compound, theory, interface energy [J/m²]
GaP (110) covered by Zr₅Si₃, r2SCAN meta-GGA, 0.0704